{"compound": "orthorhombic YMnSi", "space_group": "Pnma, no. 62", "system": "neutral antisite Y on the Mn sublattice, 24-atom cell", "method": "PBEsol+DMFT", "largest lasting moment of a d shell in the paramagnet [μB]": 3.294, "largest instantaneous moment of a d shell [μB]": 3.498}
{"compound": "trigonal Rh5Co8Ni3", "space_group": "P3m1, #156", "system": "Fe replacing Co (Fe(Co)) (site 4 of 8), with 12.5% iron", "method": "PBEsol+DMFT", "largest lasting moment of a d shell in the paramagnet [μB]": 2.135, "largest instantaneous moment of a d shell [μB]": 2.568}
{"compound": "CrSeI", "space_group": "P21/m", "system": "sheet, 2 layers", "method": "PBEsol+DMFT", "largest lasting moment of a d shell in the paramagnet [μB]": 3.298, "largest instantaneous moment of a d shell [μB]": 3.496}
{"compound": "cubic TaFe4Zn", "space_group": "F-43m, #216", "system": "Zr replacing Ta (Zr(Ta)), sublattice concentration 1/4", "method": "PBEsol+DMFT", "largest lasting moment of a d shell in the paramagnet [μB]": 1.053, "largest instantaneous moment of a d shell [μB]": 2.027}
{"compound": "Pb2FeTaO6", "space_group": "Amm2", "method": "PBEsol+DMFT", "remark": "not the ground state", "largest lasting moment of a d shell in the paramagnet [μB]": 4.676, "largest instantaneous moment of a d shell [μB]": 4.706}
{"compound": "tetragonal LaMnGe", "space_group": "P4/nmm, #129", "method": "PBEsol+DMFT", "largest lasting moment of a d shell in the paramagnet [μB]": 2.501, "largest instantaneous moment of a d shell [μB]": 2.981}
{"compound": "Zr3Pt2PdAlIn2", "space_group": "Amm2", "method": "PBEsol+DMFT", "largest lasting moment of a d shell in the paramagnet [μB]": 0.013, "largest instantaneous moment of a d shell [μB]": 0.743, "mass enhancement of the quasiparticles": 1.001}
{"compound": "orthorhombic TiVN", "space_group": "Cmmm, #65", "method": "PBEsol+DMFT", "largest lasting moment of a d shell in the paramagnet [μB]": 0.326, "largest instantaneous moment of a d shell [μB]": 1.889, "mass enhancement of the quasiparticles": 1.356}
{"compound": "orthorhombic La3Mn2N5 (100) surface", "space_group": "Immm, #71", "system": "film thickness 5.4 Å", "method": "PBEsol+DMFT", "remark": "not the ground state", "largest lasting moment of a d shell in the paramagnet [μB]": 3.104, "largest instantaneous moment of a d shell [μB]": 3.359}
{"compound": "ScPd2Ga", "space_group": "Fm-3m", "method": "PBEsol+DMFT", "largest lasting moment of a d shell in the paramagnet [μB]": 0.000, "largest instantaneous moment of a d shell [μB]": 0.749}
{"compound": "monoclinic Ta4CoNiAl6", "space_group": "P2/m, #10", "method": "PBEsol+DMFT", "largest lasting moment of a d shell in the paramagnet [μB]": 0.274, "largest instantaneous moment of a d shell [μB]": 1.410, "mass enhancement of the quasiparticles": 1.150}
{"compound": "tetragonal MnAu5Al", "space_group": "P4/mmm, #123", "system": "neutral Au-on-Mn antisite (Au(Mn)), 28-atom host supercell", "method": "PBEsol+DMFT", "largest lasting moment of a d shell in the paramagnet [μB]": 3.950, "largest instantaneous moment of a d shell [μB]": 4.016}
{"compound": "hexagonal β-CuCNS", "system": "vanadium replacing Cu, sublattice concentration 1/8", "method": "PBEsol+DMFT", "largest lasting moment of a d shell in the paramagnet [μB]": 3.517, "largest instantaneous moment of a d shell [μB]": 3.621}
{"compound": "trigonal Nb6Mn3O11", "space_group": "P-3m1, #164", "system": "neutral Ar at an interstitial site (Ar(i)), 40-atom host supercell", "method": "PBEsol+DMFT", "remark": "not the ground state", "largest lasting moment of a d shell in the paramagnet [μB]": 4.858, "largest instantaneous moment of a d shell [μB]": 4.873}
{"compound": "cotunnite-type MnF2", "space_group": "Pnma", "method": "PBEsol+DMFT", "remark": "not the ground state", "largest lasting moment of a d shell in the paramagnet [μB]": 4.929, "largest instantaneous moment of a d shell [μB]": 4.936}
{"compound": "tetragonal Ti2NbSb", "space_group": "P4/mmm, #123", "method": "PBEsol+DMFT", "largest lasting moment of a d shell in the paramagnet [μB]": 0.126, "largest instantaneous moment of a d shell [μB]": 1.736, "mass enhancement of the quasiparticles": 1.168}
{"compound": "D019 MoCo3", "space_group": "P63/mmc", "method": "PBEsol+DMFT", "largest lasting moment of a d shell in the paramagnet [μB]": 0.229, "largest instantaneous moment of a d shell [μB]": 1.765}
{"compound": "triclinic MnPdO4", "space_group": "P-1, #2", "system": "W replacing Mn (W(Mn)), sublattice concentration 1/6", "method": "PBEsol+DMFT", "largest lasting moment of a d shell in the paramagnet [μB]": 2.966, "largest instantaneous moment of a d shell [μB]": 3.163}
{"compound": "orthorhombic Mn6Co5Pt", "space_group": "Immm, #71", "method": "PBEsol+DMFT", "largest lasting moment of a d shell in the paramagnet [μB]": 3.435, "largest instantaneous moment of a d shell [μB]": 3.618}
{"compound": "hexagonal La3VAlS7", "space_group": "P63, #173", "system": "neutral Al-on-La antisite (Al(La)), 24-atom host supercell", "method": "PBEsol+DMFT", "remark": "not the ground state", "largest lasting moment of a d shell in the paramagnet [μB]": 2.873, "largest instantaneous moment of a d shell [μB]": 3.049}
{"compound": "tetragonal Zr3Ti2N5", "space_group": "I4/mmm, #139", "method": "PBEsol+DMFT", "largest lasting moment of a d shell in the paramagnet [μB]": 0.151, "largest instantaneous moment of a d shell [μB]": 1.451, "mass enhancement of the quasiparticles": 1.166}
{"compound": "tetragonal Ti2NiPd5", "space_group": "I4/mmm, #139", "method": "PBEsol+DMFT", "largest lasting moment of a d shell in the paramagnet [μB]": 0.166, "largest instantaneous moment of a d shell [μB]": 1.611, "mass enhancement of the quasiparticles": 1.246}
{"compound": "Rb2CdNiF6", "space_group": "Fm-3m", "system": "In substituting for Ni, 1 in 4", "method": "PBEsol+DMFT", "remark": "not the ground state", "largest lasting moment of a d shell in the paramagnet [μB]": 1.945, "largest instantaneous moment of a d shell [μB]": 1.960}
{"compound": "cubic CrIr3", "space_group": "Pm-3m, #221", "system": "Nb replacing Ir (Nb(Ir)), with 4.17% niobium", "method": "PBEsol+DMFT", "largest lasting moment of a d shell in the paramagnet [μB]": 1.082, "largest instantaneous moment of a d shell [μB]": 2.279}